Simulation summary

| Compound | Symmetry | Theory | Remark | ΔH_f [eV atom⁻¹] |
|---|---|---|---|---|
| BiSc4Te3 | I4/mmm | DFT-LDA | doubtful: it includes the strain energy of another functional's geometry | -1.1 |
| Al3NbTi2 | Cmmm | MS-PBEl | doubtful: it includes the strain energy of another functional's geometry | -0.4 |